Simulation summary

According to r2SCAN+rVV10, an Ag(001) coating on Ta2C(01−12) has an ideal work of separation of 2.65 J m-2, a work of adhesion (limited to the metal's work of cohesion) of 2.59 J m-2, a contact angle of 0 deg and a film–substrate separation of 1.85 Å.

According to r2SCAN+rVV10, fcc Au(110) grown on rhombohedral KNdTe2(10-14) (remark: this method failed a lab check: work of separation) has an ideal work of separation of 1.06 J m-2.

At the r2SCAN level, PtTl2 [I4/mcm, #140] shows an enthalpy of formation of -0.10 eV/atom.

According to r2SCAN+rVV10, Pm-3m ScPd3(111) on R-3m MgB9N(0001) (remark: this method failed a lab check: work of separation) has an ideal work of separation of 4.43 J m-2.